DFT results

According to LAK, Ru₂B₃ in P6₃/mmc, hexagonal has a computed VBM–CBM gap of 0.00 eV.